{"compound": "amorphous In-Ga oxide (In:Ga = 3:1)", "system": "O atom (neighbours Ga at 1.85 Å (which has 4 O), In at 2.14 Å (5 O), In at 2.18 Å (5 O); 2.61 Å from the defect) at an O vacancy (charge 0; the missing O was bonded to 3 In and 1 Ga; nearest metals In at 1.5 Å, In at 2.4 Å, Ga at 2.5 Å, In at 2.6 Å and In at 2.8 Å)", "method": "DFT (r2SCAN)", "remark": "not checked against measurements; a learned potential made the glass; it may ionize in a larger cell; includes a lasting rearrangement of the glass; with the core hole its sign may differ", "initial-state O 1s binding-energy shift (relative to its element's mean in the defect-free film) [eV]": 0.36, "initial-state O 1s binding-energy shift (relative to the same atom without the defect) [eV]": 0.66}
{"compound": "a-InGaZnO (In:Ga:Zn = 4:2:3)", "system": "O atom (bonded to 2 In and 2 Zn; 2.93 Å from the defect) at an O vacancy (charge 0; the missing O was bonded to 2 In and 1 Zn; nearest metals In at 1.8 Å, Zn at 2.0 Å, In at 2.1 Å, In at 3.5 Å and Ga at 3.5 Å)", "method": "DFT (r2SCAN)", "remark": "not checked against measurements; a learned potential made the glass; with the core hole its sign may differ", "initial-state O 1s binding-energy shift (relative to its element's mean in the defect-free film) [eV]": -0.02, "initial-state O 1s binding-energy shift (relative to the same atom without the defect) [eV]": -0.17}
{"compound": "amorphous In-Ga oxide (In:Ga = 1:5)", "system": "O atom (neighbours Ga at 1.83 Å (which has 3 O), Ga at 1.87 Å (4 O), In at 2.22 Å (5 O); 2.12 Å from the defect) at an O vacancy holding one H (charge +1; as H on metal; the missing O was bonded to 1 In and 2 Ga; nearest metals Ga at 1.6 Å, Ga at 2.0 Å, In at 2.5 Å, Ga at 3.3 Å and Ga at 3.6 Å)", "method": "DFT (r2SCAN)", "remark": "not checked against measurements; a learned potential made the glass; without the cell's charged background, about 0.2 eV higher per unit of positive charge; with the core hole its sign may differ", "initial-state O 1s binding-energy shift (relative to its element's mean in the defect-free film) [eV]": 0.36, "initial-state O 1s binding-energy shift (relative to the same atom without the defect) [eV]": 0.75}
{"compound": "a-InGaZnO (In:Ga:Zn = 10:1:1)", "system": "O atom (bonded to 4 In; 3.83 Å from the defect) at an O vacancy holding two H (charge +2; as one H on metal and a hydroxyl; the missing O was bonded to 2 In and 1 Ga; nearest metals Ga at 1.8 Å, In at 2.0 Å, In at 2.3 Å, In at 3.2 Å and In at 3.5 Å)", "method": "DFT (r2SCAN)", "remark": "not checked against measurements; a learned potential made the glass; without the cell's charged background, about 0.2 eV higher per unit of positive charge; with the core hole its sign may differ", "initial-state O 1s binding-energy shift (relative to its element's mean in the defect-free film) [eV]": -0.30, "initial-state O 1s binding-energy shift (relative to the same atom without the defect) [eV]": 0.10}
{"compound": "amorphous In-Zn-O with In:Zn = 1:3", "system": "O atom (bonded to 2 In and 2 Zn; 2.61 Å from the defect) at an O vacancy holding one H (charge -1; as H on metal; the missing O was bonded to 2 In and 1 Zn; nearest metals Zn at 1.9 Å, In at 2.1 Å, In at 2.2 Å, Zn at 2.6 Å and Zn at 2.9 Å)", "method": "DFT (r2SCAN)", "remark": "not checked against measurements; a learned potential made the glass; it may ionize in a larger cell; metals trap two of the electrons, and in HSE06 such forms are almost never as stable as charge +1; without the cell's charged background, about 0.2 eV higher per unit of positive charge; with the core hole its sign may differ", "initial-state O 1s binding-energy shift (relative to its element's mean in the defect-free film) [eV]": -0.13, "initial-state O 1s binding-energy shift (relative to the same atom without the defect) [eV]": -0.03}
{"compound": "a-InGaZnO (In:Ga:Zn = 3:2:1)", "system": "O atom (bonded to 1 In, 1 Ga and 1 Zn; 2.71 Å from the defect) at an O vacancy (charge 0; the missing O was bonded to 1 In, 2 Ga and 1 Zn; nearest metals In at 1.6 Å, Ga at 1.6 Å, Ga at 2.7 Å, Zn at 3.1 Å and Ga at 3.2 Å)", "method": "DFT (r2SCAN)", "remark": "not checked against measurements; a learned potential made the glass; the structure isn't a minimum in HSE06; with the core hole its sign may differ", "initial-state O 1s binding-energy shift (relative to its element's mean in the defect-free film) [eV]": -0.12, "initial-state O 1s binding-energy shift (relative to the same atom without the defect) [eV]": 0.05}
{"compound": "amorphous In-Ga-O with In:Ga = 1:2", "system": "O atom (bonded to 1 In and 3 Ga; 2.82 Å from the defect) at an O vacancy holding two H (charge +2; as one H on metal and a hydroxyl; the missing O was bonded to 2 In and 1 Ga; nearest metals Ga at 1.9 Å, In at 2.7 Å, Ga at 3.0 Å, Ga at 3.2 Å and In at 3.4 Å)", "method": "DFT (r2SCAN)", "remark": "not checked against measurements; a learned potential made the glass; without the cell's charged background, about 0.2 eV higher per unit of positive charge; with the core hole its sign may differ", "initial-state O 1s binding-energy shift (relative to its element's mean in the defect-free film) [eV]": -0.05, "initial-state O 1s binding-energy shift (relative to the same atom without the defect) [eV]": -0.04}
{"compound": "amorphous Ga-Zn-O with Ga:Zn = 1:2", "system": "O atom (bonded to 1 Ga and 3 Zn; 3.38 Å from the defect) at an O vacancy (charge 0; the missing O was bonded to 3 Ga; nearest metals Ga at 1.4 Å, Ga at 1.7 Å, Ga at 2.4 Å, Zn at 3.4 Å and Zn at 3.7 Å)", "method": "DFT (r2SCAN)", "remark": "not checked against measurements; a learned potential made the glass; includes a lasting rearrangement of the glass; with the core hole its sign may differ", "initial-state O 1s binding-energy shift (relative to its element's mean in the defect-free film) [eV]": 0.28, "initial-state O 1s binding-energy shift (relative to the same atom without the defect) [eV]": 0.09}
{"compound": "amorphous In-Zn oxide (In:Zn = 1:1)", "system": "O atom (bonded to 2 In and 1 Zn; 2.74 Å from the defect) at an O vacancy holding one H (charge +1; as H on metal; the missing O was bonded to 2 In and 2 Zn; nearest metals Zn at 1.9 Å, In at 2.1 Å, Zn at 2.6 Å, In at 3.0 Å and In at 3.6 Å)", "method": "DFT (r2SCAN)", "remark": "not checked against measurements; a learned potential made the glass; without the cell's charged background, about 0.2 eV higher per unit of positive charge; with the core hole its sign may differ", "initial-state O 1s binding-energy shift (relative to its element's mean in the defect-free film) [eV]": -0.38, "initial-state O 1s binding-energy shift (relative to the same atom without the defect) [eV]": -0.02}
{"compound": "amorphous InGaZnO4", "system": "O atom (bonded to 1 In and 2 Ga; 2.45 Å from the defect) at an O vacancy with one H 3.4 Å away (charge -1; as H on metal; the missing O was bonded to 3 In and 1 Ga; the metals nearest to the vacant site are Ga at 1.5 Å, Zn at 1.9 Å, Ga at 2.2 Å, Zn at 3.2 Å and Ga at 3.3 Å)", "method": "DFT (r2SCAN)", "remark": "not checked against measurements; a learned potential made the glass; metals trap two of the electrons, and in HSE06 such forms are almost never as stable as charge +1; without the cell's charged background, about 0.2 eV higher per unit of positive charge; with the core hole its sign may differ", "initial-state O 1s binding-energy shift (relative to its element's mean in the defect-free film) [eV]": 0.52, "initial-state O 1s binding-energy shift (relative to the same atom without the defect) [eV]": 0.09}
{"compound": "a-InGaZnO (In:Ga:Zn = 2:1:1)", "system": "O atom (bonded to 1 In and 3 Ga; 3.14 Å from the defect) at two interstitial H from a split H2 (charge 0; as one H on metal and a hydroxyl; the metals nearest to either H are In at 1.7 Å, Zn at 2.5 Å, Ga at 2.6 Å, In at 2.6 Å and Ga at 3.0 Å)", "method": "DFT (r2SCAN)", "remark": "not checked against measurements; a learned potential made the glass; the structure isn't a minimum in HSE06; with the core hole its sign may differ", "initial-state O 1s binding-energy shift (relative to its element's mean in the defect-free film) [eV]": -0.09, "initial-state O 1s binding-energy shift (relative to the same atom without the defect) [eV]": -0.13}
{"compound": "amorphous Ga-Zn-O with Ga:Zn = 2:1", "system": "O atom (neighbours Ga at 1.83 Å (which has 4 O), Ga at 1.85 Å (4 O), Zn at 1.97 Å (4 O); 3.06 Å from the defect) at an O vacancy (charge +2; the missing O was bonded to 3 Ga; nearest metals Ga at 2.7 Å, Ga at 2.7 Å, Ga at 3.3 Å, Zn at 3.3 Å and Ga at 3.3 Å)", "method": "DFT (r2SCAN)", "remark": "not checked against measurements; a learned potential made the glass; without the cell's charged background, about 0.2 eV higher per unit of positive charge; with the core hole its sign may differ", "initial-state O 1s binding-energy shift (relative to its element's mean in the defect-free film) [eV]": 0.44, "initial-state O 1s binding-energy shift (relative to the same atom without the defect) [eV]": 0.46}
{"compound": "amorphous In-Ga-O with In:Ga = 2:1", "system": "O atom (bonded to 2 In and 1 Ga; 2.53 Å from the defect) at an O vacancy holding one H (charge -1; as H on metal; the missing O was bonded to 2 In and 2 Ga; nearest metals In at 1.9 Å, Ga at 2.1 Å, In at 2.2 Å, Ga at 2.3 Å and Ga at 3.4 Å)", "method": "DFT (r2SCAN)", "remark": "not checked against measurements; a learned potential made the glass; it may ionize in a larger cell; metals trap two of the electrons, and in HSE06 such forms are almost never as stable as charge +1; includes a lasting rearrangement of the glass; without the cell's charged background, about 0.2 eV higher per unit of positive charge; with the core hole its sign may differ", "initial-state O 1s binding-energy shift (relative to its element's mean in the defect-free film) [eV]": -0.20, "initial-state O 1s binding-energy shift (relative to the same atom without the defect) [eV]": 0.27}
{"compound": "a-InGaZnO (In:Ga:Zn = 2:1:3)", "system": "O atom (bonded to 1 In, 1 Ga and 2 Zn; to 1 In, 1 Ga and 1 Zn without the defect; 3.12 Å from the defect) at an O vacancy holding two H (charge +2; as one H on metal and a hydroxyl; the missing O was bonded to 1 Ga and 3 Zn; nearest metals Zn at 1.9 Å, Zn at 2.0 Å, Zn at 2.3 Å, Ga at 3.1 Å and Zn at 3.4 Å)", "method": "DFT (r2SCAN)", "remark": "not checked against measurements; a learned potential made the glass; without the cell's charged background, about 0.2 eV higher per unit of positive charge; with the core hole its sign may differ", "initial-state O 1s binding-energy shift (relative to its element's mean in the defect-free film) [eV]": 0.20, "initial-state O 1s binding-energy shift (relative to the same atom without the defect) [eV]": 0.28}
{"compound": "a-InGaZnO (In:Ga:Zn = 1:4:1)", "system": "O atom (bonded to 1 In and 2 Ga; 3.55 Å from the defect) at an O vacancy (charge 0; the missing O was bonded to 1 In, 1 Ga and 1 Zn; nearest metals Ga at 1.5 Å, In at 1.8 Å, Zn at 2.5 Å, Ga at 3.3 Å and Ga at 3.5 Å)", "method": "DFT (r2SCAN)", "remark": "not checked against measurements; a learned potential made the glass; with the core hole its sign may differ", "initial-state O 1s binding-energy shift (relative to its element's mean in the defect-free film) [eV]": 0.01, "initial-state O 1s binding-energy shift (relative to the same atom without the defect) [eV]": 0.21}
{"compound": "amorphous In-Zn-O with In:Zn = 1:2", "system": "O atom (bonded to 2 In and 2 Zn; 3.26 Å from the defect) at an O vacancy (charge 0; the missing O was bonded to 2 In and 2 Zn; nearest metals Zn at 2.1 Å, Zn at 2.2 Å, In at 2.3 Å, In at 2.6 Å and Zn at 3.3 Å)", "method": "DFT (r2SCAN)", "remark": "not checked against measurements; a learned potential made the glass; with the core hole its sign may differ", "initial-state O 1s binding-energy shift (relative to its element's mean in the defect-free film) [eV]": 0.36, "initial-state O 1s binding-energy shift (relative to the same atom without the defect) [eV]": 0.09}
{"compound": "amorphous In-Ga oxide (In:Ga = 1:1)", "system": "O atom (bonded to 3 In and 1 Ga; 3.30 Å from the defect) at interstitial H (charge +1; as a hydroxyl; nearest metals In at 2.6 Å, In at 2.6 Å, In at 3.0 Å, In at 3.4 Å and In at 3.4 Å)", "method": "DFT (r2SCAN)", "remark": "not checked against measurements; a learned potential made the glass; without the cell's charged background, about 0.2 eV higher per unit of positive charge; with the core hole its sign may differ", "initial-state O 1s binding-energy shift (relative to its element's mean in the defect-free film) [eV]": 0.05, "initial-state O 1s binding-energy shift (relative to the same atom without the defect) [eV]": 0.06}
{"compound": "amorphous In-Zn-O with In:Zn = 2:1", "system": "O atom (bonded to 3 In; 3.06 Å from the defect) at an O vacancy holding one H (charge -1; as H on metal; the missing O was bonded to 3 In; nearest metals In at 1.7 Å, In at 1.9 Å, In at 2.2 Å, In at 3.3 Å and In at 3.7 Å)", "method": "DFT (r2SCAN)", "remark": "not checked against measurements; a learned potential made the glass; it may ionize in a larger cell; metals trap two of the electrons, and in HSE06 such forms are almost never as stable as charge +1; without the cell's charged background, about 0.2 eV higher per unit of positive charge; with the core hole its sign may differ", "initial-state O 1s binding-energy shift (relative to its element's mean in the defect-free film) [eV]": -0.20, "initial-state O 1s binding-energy shift (relative to the same atom without the defect) [eV]": 0.20}
{"compound": "amorphous Ga-Zn-O with Ga:Zn = 1:5", "system": "O atom (bonded to 1 Ga and 2 Zn; 3.50 Å from the defect) at an O vacancy holding one H (charge +1; as H on metal; the missing O was bonded to 1 Ga and 3 Zn; nearest metals Ga at 1.8 Å, Zn at 2.0 Å, Zn at 2.5 Å, Zn at 2.7 Å and Ga at 3.2 Å)", "method": "DFT (r2SCAN)", "remark": "not checked against measurements; a learned potential made the glass; without the cell's charged background, about 0.2 eV higher per unit of positive charge; with the core hole its sign may differ", "initial-state O 1s binding-energy shift (relative to its element's mean in the defect-free film) [eV]": -0.33, "initial-state O 1s binding-energy shift (relative to the same atom without the defect) [eV]": -0.25}
{"compound": "a-InGaZnO (In:Ga:Zn = 1:3:2)", "system": "O atom (bonded to 2 Ga and 1 Zn; 2.99 Å from the defect) at interstitial H (charge +1; as a hydroxyl; nearest metals Zn at 2.4 Å, In at 2.5 Å, Zn at 2.6 Å, Ga at 2.8 Å and Zn at 3.5 Å)", "method": "DFT (r2SCAN)", "remark": "not checked against measurements; a learned potential made the glass; without the cell's charged background, about 0.2 eV higher per unit of positive charge; with the core hole its sign may differ", "initial-state O 1s binding-energy shift (relative to its element's mean in the defect-free film) [eV]": 0.27, "initial-state O 1s binding-energy shift (relative to the same atom without the defect) [eV]": 0.09}
{"compound": "amorphous Ga2O3", "system": "O atom (bonded to 3 Ga; 2.58 Å from the defect) at an O vacancy (charge +2; the missing O was bonded to 3 Ga; nearest metals Ga at 2.2 Å, Ga at 2.5 Å, Ga at 2.5 Å, Ga at 3.0 Å and Ga at 3.6 Å)", "method": "DFT (r2SCAN)", "remark": "not checked against measurements; a learned potential made the glass; without the cell's charged background, about 0.2 eV higher per unit of positive charge; with the core hole its sign may differ", "initial-state O 1s binding-energy shift (relative to its element's mean in the defect-free film) [eV]": 0.57, "initial-state O 1s binding-energy shift (relative to the same atom without the defect) [eV]": 0.30}
{"compound": "amorphous In-Ga-Zn oxide (In:Ga:Zn = 3:1:1)", "system": "O atom (bonded to 2 In and 2 Ga; 2.82 Å from the defect) at interstitial H (charge +1; as a hydroxyl; nearest metals Zn at 2.2 Å, In at 2.4 Å, In at 2.6 Å, Ga at 2.6 Å and In at 2.9 Å)", "method": "DFT (r2SCAN)", "remark": "not checked against measurements; a learned potential made the glass; without the cell's charged background, about 0.2 eV higher per unit of positive charge; with the core hole its sign may differ", "initial-state O 1s binding-energy shift (relative to its element's mean in the defect-free film) [eV]": 0.31, "initial-state O 1s binding-energy shift (relative to the same atom without the defect) [eV]": -0.03}
{"compound": "a-InGaZnO (In:Ga:Zn = 2:3:1)", "system": "O atom (bonded to 2 In, 1 Ga and 1 Zn; to 1 In, 1 Ga and 1 Zn without the defect; 3.20 Å from the defect) at an O vacancy (charge 0; the missing O was bonded to 1 In, 1 Ga and 2 Zn; nearest metals Ga at 1.3 Å, Zn at 1.8 Å, Zn at 1.9 Å, In at 2.4 Å and In at 3.3 Å)", "method": "DFT (r2SCAN)", "remark": "not checked against measurements; a learned potential made the glass; with the core hole its sign may differ", "initial-state O 1s binding-energy shift (relative to its element's mean in the defect-free film) [eV]": -0.24, "initial-state O 1s binding-energy shift (relative to the same atom without the defect) [eV]": 0.09}
{"compound": "a-InGaZnO (In:Ga:Zn = 5:1:6)", "system": "O atom (bonded to 1 In, 1 Ga and 1 Zn; 2.95 Å from the defect) at an O vacancy (charge 0; the missing O was bonded to 2 In and 2 Zn; nearest metals In at 1.8 Å, In at 1.9 Å, Zn at 2.0 Å, Zn at 2.6 Å and Ga at 3.7 Å)", "method": "DFT (r2SCAN)", "remark": "not checked against measurements; a learned potential made the glass; with the core hole its sign may differ", "initial-state O 1s binding-energy shift (relative to its element's mean in the defect-free film) [eV]": 0.51, "initial-state O 1s binding-energy shift (relative to the same atom without the defect) [eV]": 0.24}